Formula  Symmetry  Functional  Remark  Density of states within about 0.2 eV of the Fermi energy [states/eV per atom]
HoNi3B2  P6/mmm, #191  DFT-r2SCAN  not the ground state; doubtful  1.287